Simulation summary

a bilayer of WSSe (Se-W-S from the bottom) on WSSe (S-W-Se from the bottom) sliding from AbA BcB to AbA CaC stacking, at +4% biaxial strain, sites lettered from the bottom, anions in capitals
functional: LDA
remark: not checked against measurements
lattice constant (fixed at the lone layer's with this strain): 3.319 Å
change in the electrostatic potential step (vacuum above minus below): 140.2 mV
switchable 2D polarization (half the magnitude of the change in the vertical dipole per area): 0.621 pC/m
sliding barrier: 19.83 meV per unit cell
sliding barrier per area: 2.079 meV/Å²
peak interlayer shear stress: 555 MPa

the reaction Ir(cod)* → Ir(cyclo[CCH2CH2CHCHCH2CH2CH])* + H* on Ir(100), cod: 1,5-cyclooctadiene
functional: r2SCAN+rVV10//rev-vdW-DF2
remark: the same calculation in rev-vdW-DF2 missed its lab check
activation barrier from the adsorbed reactant: 0.46 eV

clean (0001) surface of Co, reaction H2O → OH* + H* (dissociative adsorption), 0.84 nm² slab cell
functional: RPBE//r2SCAN+rVV10
remark: not checked against measurements
adsorption energy before reaction (negative if bound): -0.04 eV
reaction energy (from the separated reactants to the product): -0.28 eV

MoOCl₄ adsorbate on the Si termination of Mo₃Si(110) with an existing N(CH₃)₂ adlayer (3.0 N(CH₃)₂ nm⁻²), simulation cell of 1.35 nm² in the surface plane
functional: rev-vdW-DF2
remark: this method missed its lab check on clean surfaces
adsorption energy (negative if bound): -3.10 eV
change in adsorption energy from the clean surface (positive if weaker): 0.38 eV

bare Cu(111), reaction Cl* + H* → HCl (ligand's removal by adsorbed hydrogen; following HCl → Cl* + H*), 0.88 nm² cell
functional: r2SCAN+rVV10
remark: not checked against measurements
activation barrier: 1.57 eV
reverse barrier (from the adsorbed products): 0.14 eV
overall barrier (largest rise from any state to a later one, desorption included): 1.67 eV

monoclinic HfO₂ (P2₁/c, monoclinic), substitutional P impurity at the O site, 3-fold O site, q = +1, relaxed to an off-site P_i–V_O-like geometry, no phonon–carrier scattering, defect density 1e20 cm⁻³
functional: HSE06 (partly with r2SCAN force constants) + T-matrix and Boltzmann transport
remark: the same calculation in r2SCAN missed its lab check on dopants that give free carriers; the defect's scattering is probably a little low; the host's anharmonic force constants fit less well than usual
mean phonon-defect scattering rate (1.5 THz): 7.7 ns⁻¹
mean phonon-defect scattering rate (2 THz): 32 ns⁻¹
mean phonon-defect scattering rate (3 THz): 75 ns⁻¹
mean phonon-defect scattering rate (4 THz): 88 ns⁻¹
mean phonon-defect scattering rate (6 THz): 130 ns⁻¹
mean phonon-defect scattering rate (8 THz): 120 ns⁻¹

amorphous In-Zn-O with In:Zn = 5:1, O atom (neighbours In at 2.10 Å (which has 5 O), Zn at 2.10 Å (4 O), In at 2.11 Å (6 O), In at 2.40 Å (6 O); 3.01 Å from the defect) at an O vacancy holding one H (charge +1; as H on metal; the missing O was bonded to 4 In; nearest metals In at 2.0 Å, In at 2.4 Å, In at 2.5 Å, In at 2.7 Å and Zn at 3.1 Å)
functional: LAK on r2SCAN geometries
remark: such values missed their lab check; a learned potential made the glass
quadrupole coupling C_Q of ¹⁷O: 4.69 MHz
field-gradient asymmetry η: 0.14

rutile SnO2 (P42/mnm), Sc on Sn's site, charge 0, spin 1/2, about Cs symmetry, nucleus: Sn with 6 O at 2.06 to 2.08 Å, 4.8 Å from the atom with the most spin, mean of 2 alike
functional: HSE06
remark: the isotropic part lacks core polarization
isotropic ¹¹⁹Sn hyperfine coupling a: 15.8 MHz
axial ¹¹⁹Sn hyperfine coupling b (A∥ = a + 2b): -0.72 MHz

Ce-substituted perovskite BaTiO₃ (1 Ce on Ti sites per 8 formula units), fully relaxed, space group R3m
functional: r2SCAN+rVV10
remark: not checked against measurements
share of O in the valence band edge: 0.99
share of Ce in the conduction band edge: 0.99

dissociation of adsorbed SiH into adsorbed H and Si on the Co/Si-terminated CoSi₂(110) surface
functional: harmonic transition-state theory on r2SCAN+rVV10//rev-vdW-DF2
remark: the same calculation in rev-vdW-DF2 missed its lab check on barriers
log10 of the forward rate constant in s⁻¹ (200 °C): 5.5
log10 of the forward rate constant in s⁻¹ (300 °C): 6.9
log10 of the forward rate constant in s⁻¹ (400 °C): 7.9
log10 of the backward rate constant in s⁻¹ (300 °C, per site at unit coverages): 10.5

H diffusion along the coincidence interface of Cu(111) with N-terminated wurtzite AlN(000-1), periodic interface cell with 13:9 surface cells, 13.9° between the lattices, AlN strain -2.2% × -2.2%
functional: PBEsol
remark: the same calculation in r2SCAN missed its lab check; an idealized interface; the cell's two interfaces act on each other across the thin layer
energy of the substitutional H above the most stable state of H there: 0.08 eV

bond-breaking attack by aqueous F⁻, with NH₄⁺ present, on the Si–C bond of the low-k SiOCH model cluster Si(OSiH₃)₂(OH)–CH₃, direct reaction with 1 M pre-associated etchant without forming an adduct, 3 extra explicit solvent waters
functional: ωB97M-V/C-PCM//B3LYP-D4
remark: this method missed its lab check; the change with temperature is unreliable
log10 of the Eyring rate per bond in s⁻¹ (80 °C, 1 mol/L of preassociated etchant): -15.5

HI adsorbed on Si-terminated PtSi(011) (axes b < a < c) precovered with 6.3 I per nm², 1.58 nm² cell
functional: RPBE//rev-vdW-DF2
remark: the same calculation in rev-vdW-DF2 missed its lab check on clean surfaces; the surface itself rearranges
adsorption energy (negative if bound): 0.05 eV

HfSiO4 (I41/amd), La on Hf's site next to P on Si's site, charge +1, spin 1/2, about C2v symmetry, nucleus: O with 1 Si at 1.61 Å and 2 Hf at 2.09 to 2.34 Å, 4.18 Å from the atom with the most spin, mean of 2 alike
functional: HSE06
net p spin on the atom (in its PAW sphere): 0.069 electrons

a free-standing (111) film of 6 cation layers cut from polar orthorhombic (Pca21) ZrO2, polar axis c, 1×2 cell, with 2 × (OH⁻ added on the positive face and H⁺ added on the negative face), doped with 2 Al for Zr and 1 O vacancy per 92 Å² cell, dopants in the outermost cation layer at the polarization's positive face
functional: r2SCAN+rVV10
remark: not checked against measurements; includes a lasting rearrangement of the host; sensitive to the arrangement of H
change on doping in the vacuum-level step (polarization's positive face minus polarization's negative face): 0.07 eV

monolayer CuInP₂Se₆ in the CuInP₂S₆ structure, biaxial strain ε = +1%, optimized from a polar starting geometry, P↑
functional: r2SCAN+rVV10
remark: not checked against measurements
lattice constant: 6.480 Å
thickness between its outer atomic planes: 3.49 Å
out-of-plane 2D polarization (positive upward): 3.3 pC/m
electrostatic potential step (vacuum above minus below): 0.373 V
mean in-plane 2D stress (positive if tensile): 0.82 N/m

α-cristobalite SiO2(101) with 4.9 single silanols per nm², band of the O-H stretch of hydrogen-bonded OH bonded to Si (the higher in wavenumber of 2 such; one mode per cell) at the reacting site after the step O-SiMe3* + SiH(NMe2)3 → O-SiH(NMe2)2* + SiMe3(NMe2) (earlier: SiMe3(NMe2) binds at O-H and loses NMe2 as HNMe2), 1.6 nm² cell
functional: PBEsol
remark: not checked against measurements; the product may have lower forms
infrared intensity (per cell, field normal to the surface): 17 km/mol

conversion of adsorbed HCOOH to adsorbed COOH plus adsorbed hydrogen on Ru(0001) covered beforehand by 1.3 DMBD per nm², 1.59 nm² cell, dmbd: 2,3-dimethylbutadiene
functional: optB88-vdW//rev-vdW-DF2
remark: the same calculation in rev-vdW-DF2 missed its lab check on clean surfaces' barriers; the clean surface's cell may differ in width
energy of the transition state less that on the clean surface, both relative to the gas: 0.03 eV

bilayer of GaSe-type GaInS2 (S-Ga-In-S from the bottom) in AbbA CbbC stacking, stacking listed bottom to top, anions in uppercase
functional: rev-vdW-DF2
remark: not checked against measurements
calculated band gap: 1.32 eV

AlH₃(N(CH₃)₃)(ads) → AlH₂(N(CH₃)₃)(ads) + H(ads) on Ni₂Al₃(101̄1) (Al-terminated)
functional: r2SCAN+rVV10//rev-vdW-DF2
remark: this method puts whole depositions too far uphill
reaction energy (each species adsorbed separately): 0.17 eV

In-Ga-Zn oxide (amorphous, 1:4:1 metal atomic ratio), O atom (neighbours Ga at 1.85 Å (which has 4 O), Ga at 1.95 Å (5 O), In at 2.10 Å (5 O); 2.66 Å from the defect) at an O vacancy (charge 0; the missing O was bonded to 3 In and 1 Ga; nearest metals Ga at 1.6 Å, In at 1.8 Å, In at 2.6 Å, In at 2.7 Å and Ga at 3.2 Å), convolved with a 1 eV broadening function, energies calibrated on the observed peak of ZnO
functional: r2SCAN with half a core hole
remark: such values missed their lab check; a learned potential made the glass
onset of the O K-edge absorption (where the cross-section reaches 0.25 Mb): 531.90 eV
centroid of the O K-edge absorption (over 528 to 548 eV): 539.03 eV
peak energy of the O K-edge absorption (1st of 3 peaks): 535.0 eV
peak energy of the O K-edge absorption (2nd of 3 peaks): 539.0 eV
peak energy of the O K-edge absorption (3rd of 3 peaks): 541.9 eV

rutile-type TiO₂ with 2 Ga and 1 W substituted on the Ti sublattice per 16-formula-unit cell, lowest-energy arrangement found, fully relaxed cell, space group Fmm2, ideal rutile cell axes a ≤ b, monodomain at 0 K, strain held fixed
functional: LDA
remark: the same calculation in r2SCAN+rVV10 missed its lab check; functionals disagree over twofold along one direction; undoped rutile TiO2 comes out much too soft
mean static permittivity: 172
static permittivity along a: 154
static permittivity along b: 154
static permittivity along c: 207

rutile GeO₂, substitutional Ru impurity at the Ge site
functional: HSE06
remark: a further charge may be stable
highest stable charge: 1 e
lowest stable charge: -1 e

near-interface V_W in a-HfO₂/1L WS₂, z = 3.1 Å into the ML WS₂ from interface 2, site with 6 S nearest neighbours
functional: HISS
remark: one site in one model; shallow levels aren't counted; includes a wider rearrangement of the stack; the carrier is trapped on other atoms nearby
stable charge with the Fermi level at the VBM of monolayer WS2: 3 e
stable charge with the Fermi level at the CBM of monolayer WS2: -3 e

Ga on Si's site near the interface of SiO2 on the polar faces of Al0.25Ga0.75N, 1.8 Å into the amorphous SiO2 from interface 1, the metal face, (0001), of Al0.25Ga0.75N against SiO2, at a site bonded to 4 O
functional: r2SCAN
remark: one site in one model; shallow levels aren't counted
stable charge with the Fermi level at the VBM of Al0.25Ga0.75N: 0.00 e
stable charge with the Fermi level at the CBM of Al0.25Ga0.75N: -1 e

gaseous Pt(OH)(acac), name: (acetylacetonato)(hydroxo)platinum
functional: PBE0-D3(BJ)//ωB97X-D3(BJ)
remark: not checked against measurements
vertical ionization energy: 8.06 eV
adiabatic ionization energy: 7.65 eV
vertical electron affinity: 0.99 eV
adiabatic electron affinity: 1.51 eV
anion vertical detachment energy: 2.20 eV

amorphous Ga-Zn oxide (Ga:Zn = 1:1), O atom (bonded to 3 Ga at 1.82 to 1.86 Å), defect-free, quenched sample 7
functional: r2SCAN
remark: such values missed their lab check; a learned potential made the glass
quadrupole coupling C_Q of ¹⁷O: 5.39 MHz
field-gradient asymmetry η: 0.62

parallel heterobilayer of MgBr₂ on ZrSe₂ with AbC AbC stacking, anion positions in capital letters, lowest plane first, strained to remove the lattice mismatch
functional: LDA
remark: not checked against measurements
valence band maximum relative to the vacuum above: -5.546 eV
conduction band minimum relative to the vacuum above: -5.238 eV

GaAs (F-43m), O on As's site at the antiphase boundary on (110), after sliding sideways from the ideal structure, charge +1
functional: r2SCAN (VASP)
remark: not checked against measurements; the reference site may not be converged; the charge may not stay on the guest
segregation energy (on the site nearest the fault plane, negative if bound): -0.053 eV
segregation energy (on the lowest site near the fault, negative if bound): -0.237 eV

Al1 N1, substitutional B impurity at the Al site complexed with a substitutional Y impurity at the Al site, charge -1, spin 1/2, about Cs symmetry, nucleus: N with 4 Al at 1.85 to 1.89 Å, 2.98 Å from the atom with the most spin
functional: DD-PBE0 on HSE06 geometries
isotropic ¹⁴N hyperfine coupling a: 20.1 MHz
axial ¹⁴N hyperfine coupling b (A∥ = a + 2b): 1.88 MHz
quadrupole coupling eQVzz/h of ¹⁴N: -0.28 MHz
net spin on the atom (in its Voronoi cell): 0.047 electrons

WF6 adsorbed on Ge(111), with one H on each top Ge atom, coverage 0.80 per nm², intact
functional: r2SCAN+rVV10
remark: not checked against measurements; the gap nearly closes, so it's sensitive to the cell and method
adsorption energy (negative if bound): -0.25 eV

cubic Al1 Sc1 (Pm3̄m, cubic), substitutional Cd impurity at the Al site
functional: r2SCAN
Bader charge of Cd: -1.17 e
magnetic moment of Cd: 0 μB
relaxation volume: 6.2 Å³
shortest Cd-Sc distance: 2.95 Å
shortest Cd-Al distance: 3.36 Å